Calculated properties

Calculations on ordered SrPb₂Te₁.₅Se₁.₅ in C2/m, No. 12 with DFT-HSE06 yield a density of 6.850 g/cm³, a mean distance to the nearest neighbour of 3.127 Å, a lattice constant a of 7.840 Å, a lattice constant b of 13.59 Å, a lattice constant c of 7.816 Å and a β of the conventional cell of 109.1 °.
With DFT-r2SCAN, we obtain for the point defect Si_N (next to 1 Al, 2 Ga and 1 In) in AlGaInN₃ in Cc, No. 9 (Si doping level: 4.17%) a lattice constant a of 9.899 Å, a lattice constant b of 5.719 Å, a lattice constant c of 5.352 Å, a mean distance from the doped site to its 4 nearest neighbours of 2.319 Å and a change in volume per atom of 3.175 %.
Calculations on the point defect W_Mo in Cr3Si-type Mo₃Si (1-in-24 replacement) with vdW-DF2 (remark: doubtful: it includes the strain energy of another functional's geometry) yield a substitution energy of 0.36 eV.
Calculations on TaTlFr₂O₄ in Imm2, No. 44 with DFT-HSE06 yield an energy of formation of -2.03 eV/atom.
With DFT-r2SCAN, we obtain for Mo₃Ta₃C₅N in P2, No. 3 a density of states within about 0.4 eV of the Fermi level of 0.476 states/eV per atom, a shear modulus (Hill average) of 205.8 GPa, a Young's modulus (Hill average) of 513.3 GPa, an energy of mixing from TaMoN2 and TaMoC2 in the Pmm2 structure of -47.9 meV/atom, a Poisson's ratio (Hill average) of 0.247 and a longitudinal speed of sound in a polycrystal of 7.268 km/s.
Calculations on the (001) surface of Y3Sc2 in C2/c (4.1 Å film) with HISS (remark: doubtful: it includes the strain energy of another functional's geometry) yield a surface energy of 1.21 J/m2.
With DFT-PBEsol, we obtain for a (11-20)-oriented surface of BiCuSr in P-6m2, No. 187 (slab thickness = 4.5 Å) a surface energy of 0.72 J/m2.
Calculations on the point defect Pt_Ru in ZnRuZr₂ in P4/mmm, No. 123 (1-in-8 replacement) with SG4 yield a density of states within about 0.4 eV of the Fermi level of 0.635 states/eV per atom.
With DFT-r2SCAN, we obtain for the point defect Br_Te (site 1 of 6) in Zn₂CdTe₃ in P3m1, No. 156 (1-in-18 replacement) a lattice constant a of 4.442 Å, a lattice constant c of 21.77 Å, a mean distance from the doped site to its 4 nearest neighbours of 2.796 Å and a change in volume per atom of 0.948 %.
With DFT-PBEsol, we obtain for ScYSb in P4/nmm, No. 129 a volume of 24.7 Å³/atom.
With DFT (LDA), we obtain for Rh₂FeTi₃ in P4/mmm, No. 123 a density of states within about 0.2 eV of the Fermi level of 0.960 states/eV per atom.
Calculations on a (0001)-oriented surface of Sn₂Sc₆O in P-3m1, No. 164 (slab thickness = 15.3 Å) with DFT-PBEsol yield a surface energy of 1.37 J/m2.
With DFT-r2SCAN, we obtain for a (1 1 0)-oriented surface of CdCa₂Sb₂ in Pnma, No. 62 (slab thickness = 7.7 Å) an electron affinity of 3.38 eV.
Calculations on Zr2TiNi in P4/mmm with optB88-vdW yield a density of states within about 0.4 eV of the Fermi level of 1.084 states/eV per atom.
Calculations on a (1 0 0)-oriented surface of ordered PbS₀.₂Se₀.₄Te₀.₄ in Immm, No. 71 (slab thickness = 8.8 Å) with vdW-DF2 yield an electron affinity of 4.18 eV.
With HSEsol, we obtain for a (1 1 0)-oriented surface of ordered Mg₀.₈Zn₀.₂Cu in P4/mmm, No. 123 (slab thickness = 8.7 Å) a density of states within about 0.2 eV of the Fermi level of 0.315 states/eV per atom.
Calculations on a (10-10)-oriented surface of Bi₂In₆Ni in P-62m, No. 189 (slab thickness = 20.6 Å) with DFT-PBEsol (remark: doubtful: the cells may differ in a second way, such as a distortion that only some of them made, so their differences needn't come from the stated change) yield a surface energy of 0.41 J/m2.
With DFT-PBEsol, we obtain for the point defect Sn_Fe in Cu₄FeS₄ in I-42m, No. 121 (1-in-4 replacement) a density of states within about 0.4 eV of the Fermi level of 0.365 states/eV per atom, a spin polarisation near the Fermi level of 38.19 %, a net spin moment of the cell of 11.87 μB and a largest spin moment on one atom of 2.906 μB.
Calculations on a (0 0 1)-oriented surface of CuPd₃Ba₃ in C2/m, No. 12 (slab thickness = 14.9 Å) with DFT (LDA) (remark: doubtful: it includes the strain energy of another functional's geometry) yield a surface energy of 0.87 J/m2.
Calculations on Zn₄Ag₂Cu₂Li in Immm, No. 71 with DFT-HSE06 yield a calculated band gap of 0.00 eV.
With SOGGA, we obtain for a (001)-oriented slab of InTi (t_film ≈ 10 Å, surface ∥ parent {10-10}_hex, Au replacing the outermost In) a calculated band gap of 0.00 eV.
With SOGGA, we obtain for Sn substituting for Ga in IrGa4Al in I4/mcm (1 in 16) (remark: doubtful) a density of states within about 0.4 eV of the Fermi level of 0.362 states/eV per atom.
With HSE06@PBE, we obtain for a (11-20)-oriented surface of Tl₃AsSe₃ in R3m, No. 160 (slab thickness = 9.8 Å) a calculated smallest direct gap of 1.851 eV. Experiment gives bulk Tl3AsSe3 (R3m) a band gap of 1.3 eV.
With DFT-PBEsol, we obtain for a (10-10)-oriented surface of RuPdF₆ in R-3, No. 148 (slab thickness = 4.3 Å) a density of states within about 0.2 eV of the Fermi level of 0.277 states/eV per atom, a spin polarisation near the Fermi level of -87.30 % and a largest spin moment on one atom of 1.447 μB.
With DFT-r2SCAN, we obtain for the point defect As_O (site 6 of 7) in Zn₂SeMoO₇ in P2₁, No. 4 (1-in-28 replacement) a net spin moment of the cell of 1 μB and a largest spin moment on one atom of 0.389 μB.
Calculations on the point defect Ga_Co in CoPb₂TeO₆ in C2/m, No. 12 (1-in-4 replacement) with PBEsol+DMFT yield a largest lasting moment of a d shell in the paramagnet of 2.856 μB and a largest instantaneous moment of a d shell of 2.888 μB.
With PET-OMAD-S (machine-learned potential), we obtain for the neutral point defect V_In (next to 2 In and 8 La) in In₃La₅ in C2/c, No. 15 (32-site supercell, μ_La at the La-rich limit) a defect formation energy of 0.51 eV.
With BEEF-vdW, we obtain for the point defect P_O (site 8 of 8) in Ti₂NbHfO₈ in Pmm2, No. 25 (1-in-16 replacement) a density of states within about 0.4 eV of the Fermi level of 0.286 states/eV per atom.
With r²SCAN+SOC, we obtain for AlAgY in P-6m2, No. 187 a density of states within about 0.4 eV of the Fermi level of 0.517 states/eV per atom.
Calculations on Zn6Se5Te in P31m with PET-OMAD-S (machine-learned potential) yield an energy of formation of -0.62 eV/atom.
With DFT-PBEsol, we obtain for the neutral point defect Ni_Rh (site 1 of 2) in Al₄NiRh₂Ru in Amm2, No. 38 (32 atoms per supercell, pure elements as reference) a defect formation energy of 1.16 eV.
With DFT-HSE06, we obtain for a (1 0 0)-oriented surface of VYO₃ in Pnma, No. 62 (slab thickness = 8.4 Å) a net moment of 0.40 μB/atom.